La2TaNbO8 (C2), +0.8% biaxial strain in the (100) plane by HSE06 (remark: doubtful) → CBM effective mass 1.14 m0
monoclinic Si2H4O2SSe (Pc), at 1 GPa by HSE06+D3 (remark: doubtful: the k-points may have missed a band edge, or a crossing of bands) → CBM effective mass 0.97 m0